{"compound": "tetragonal CaSrTi2O6", "space_group": "P4/mmm, no. 123", "method": "GGA-PBEsol", "E_form [eV per atom]": -3.20}
{"compound": "tetragonal Lu2TiAlO6", "space_group": "I4/m, no. 87", "method": "MACE-MPA-0 (machine-learned potential)", "volume per atom [Å^3/atom]": 10.6}